Simulation summary

| Compound | Case | Functional | Remark | Result |
|---|---|---|---|---|
| oxygen vacancy with an added hydrogen atom near the interface of monoclinic HfO2(001) deposited on amorphous SiO2 | distance to interface 1 = 0.7 Å, in m-HfO2 | HISS | one site in one model; the defect moves or rebonds away from this site; the passivant doesn't stay bonded at the defect; includes a wider rearrangement of the stack; its depth differs with its charge; not checked against measurements | binding energy (positive if bound) relative to a free H atom (Fermi level at the VBM of monoclinic HfO2) 6.05 eV; binding energy (positive if bound) relative to a free H atom (Fermi level at mid-gap of monoclinic HfO2) 2.80 eV |
| V_N–H pair near the Si3N4/Al0.25Ga0.75N heterointerface on the polar faces | 1.2 Å into amorphous Si3N4 from interface 1 (metal-polar Al0.25Ga0.75N(0001)/Si3N4) | r²SCAN | one site in one model; not checked against measurements | binding energy E_b referenced to an isolated H atom, positive for a bound state, with the defect charge unchanged at +1 2.17 eV; binding energy E_b referenced to an isolated H atom, positive for a bound state, with the defect charge unchanged at 0 2.97 eV; binding energy relative to an isolated H atom with the Fermi level at the conduction band minimum of Al0.25Ga0.75N (positive = bound) 2.63 eV |
| nitrogen on the oxygen site with added hydrogen near the interface of a-Al2O3 on a-In3GaZn2O8 | distance from interface 1 into the amorphous In3GaZn2O8: 6.9 Å | HSE | one site in one model; includes a wider rearrangement of the stack; not checked against measurements | binding energy E_b referenced to an isolated H atom, positive for a bound state, with the defect charge unchanged at +3 3.22 eV; binding energy E_b referenced to an isolated H atom, positive for a bound state, with the defect charge unchanged at +1 3.68 eV |
| Si vacancy with added H near the interface of SiO2 on Si(001) (model 2) | 2.7 Å from interface 1 on the Si side | HISS | one site in one model; includes a wider rearrangement of the stack; not checked against measurements | binding energy E_b referenced to an isolated H atom, positive for a bound state, with the defect charge unchanged at +1 2.79 eV; binding energy E_b referenced to an isolated H atom, positive for a bound state, with the defect charge unchanged at 0 3.10 eV; binding energy E_b referenced to an isolated H atom, positive for a bound state, with the defect charge unchanged at -1 2.99 eV; H detachment energy to a free atom (electron chemical potential at the Si valence band top, positive if bound) 2.79 eV; binding energy relative to an isolated H atom with the Fermi level at Si midgap (positive = bound) 3.10 eV; H detachment energy to a free atom (electron chemical potential at the Si conduction band bottom, positive if bound) 2.99 eV |
| H-containing Si vacancy near the interface of Si4O5N2 on (001) Si | 1.0 Å from interface 1 on the Si side | HSE | one site in one model; the passivant doesn't stay bonded at the defect; the defect moves or rebonds away from this site; not checked against measurements | binding energy E_b referenced to an isolated H atom, positive for a bound state, with the defect charge unchanged at +1 3.54 eV; H detachment energy to a free atom (electron chemical potential at the Si valence band top, positive if bound) 3.54 eV; binding energy relative to an isolated H atom with the Fermi level at Si midgap (positive = bound) 3.38 eV |
| an O vacancy with added H near the interface of HfO2 on Ge(001) | 0.4 Å into the amorphous HfO2 from interface 1, the upper (001) face of Ge against HfO2 | HSE | one site in one model; includes a wider rearrangement of the stack; the carrier is trapped on other atoms nearby; the passivant doesn't stay bonded at the defect; not checked against measurements | binding energy E_b referenced to an isolated H atom, positive for a bound state, with the defect charge unchanged at +1 3.88 eV |
| V_Si + H near the SiO2/4H-SiC interface (polar faces) | 0.7 Å into the 4H-SiC from its (0001) silicon-face interface with SiO2 (interface 1) | HISS | one site in one model; includes a wider rearrangement of the stack; its rebonding leaves an atom further out short of a bond; a broken-symmetry spin state; not checked against measurements | binding energy E_b referenced to an isolated H atom, positive for a bound state, with the defect charge unchanged at -1 4.19 eV |
| N on O's site with added H near the interface of amorphous Al2O3 on β-Ga2O3(-201) | 1.1 Å into the β-Ga2O3 from interface 1 | HSE | one site in one model; not checked against measurements | binding energy E_b referenced to an isolated H atom, positive for a bound state, with the defect charge unchanged at 0 4.23 eV; binding energy (positive if bound) relative to a free H atom (Fermi level at mid-gap of β-Ga2O3) 4.23 eV; binding energy (positive if bound) relative to a free H atom (Fermi level at the CBM of β-Ga2O3) 3.00 eV |